Simulation summary

formula  case  theory  remark  relative enthalpy ΔH at 298 K (isolated reactants taken as zero) [kJ mol⁻¹]
the product complex of the gas-phase protolysis Ru(C2H5)Cp(CO)2 + HBr → Ru(C2H5)Br(CO)2 + CpH  singlet  r2SCAN-D4//ωB97X-D3(BJ)  not checked against measurements  -11.4
product-complex minimum on the gas-phase potential energy surface for the protolysis Mo(CH3O)2F4 + CH3OH → Mo(CH3O)3F3 + HF  total electron spin 0  PBE0-D3(BJ)//ωB97X-D3(BJ) (ωB97X-V for some structures)  not checked against measurements  -41.8
the product complex of the gas-phase ligand exchange Cu(hfac)(cod) + AlH3 → CuH(cod) + AlH2(hfac)  singlet; cod: 1,5-cyclooctadiene, hfac: hexafluoroacetylacetonate  PBE0-D3(BJ)//ωB97X-D3(BJ)  not checked against measurements  -194.5
reactant adduct of the vapor-phase abstraction step Al(C2H5)3 + CF3 → Al(CH3CH)(C2H5)2 + CHF3  2S+1 = 2  PBE0-D3(BJ)//ωB97X-D3(BJ)  not checked against measurements  -74.6
reactant complex of the gas-phase oxidative addition CuCp + HI → CuHCpI  total electron spin 0  ωB97M-V//ωB97X-D3(BJ)  not checked against measurements  -82.4
prereaction complex for gas-phase formation of Si(OCH3)2(OH)2 and CH3OH from Si(OCH3)3(OH) and H2O by protonolysis  total electron spin 0  ωB97M-V//ωB97X-D3(BJ)  not checked against measurements  -30.8
product complex of the gas-phase protolysis TaCp(CO)4 + N2H4 → Ta(NH2NH)(CO)4 + CpH  total electron spin 0  r2SCAN-D4//ωB97X-D3(BJ)  not checked against measurements  79.8
intermediate in the gas-phase formation of HfClF3 and SnCl3F from HfF4 and SnCl4 via ligand exchange  spin singlet, original and newly formed bonds coexisting  PW6B95-D3(BJ)//ωB97X-D3(BJ)  not checked against measurements  -29.4
reactant complex for gas-phase oxidative addition of CH3OH to Ru(CH2CHCHCH2)(CO)2 to give RuH(CH2CHCHCH2)(CH3O)(CO)2  total electron spin 0  r2SCAN-D4//ωB97X-D3(BJ)  not checked against measurements  -68.5
prereaction complex for gas-phase formation of SiH(OH)3 and HCl from SiHCl(OH)2 and H2O by protonolysis  total electron spin 0  r2SCAN-D4//ωB97X-D3(BJ)  not checked against measurements  -30.2
pre-reaction complex of the gas-phase ligand exchange Al(C2H5)(CH3)Cl + Zn(C2H5)2 → Al(C2H5)2Cl + Zn(C2H5)(CH3)  total electron spin 0  PW6B95-D3(BJ)//ωB97X-D3(BJ)  not checked against measurements  -75.5
prereaction complex for gas-phase formation of BCl(OH)2 and HCl from BCl2OH and H2O by protonolysis  total electron spin 0  PW6B95-D3(BJ)//ωB97X-D3(BJ)  not checked against measurements  -29.7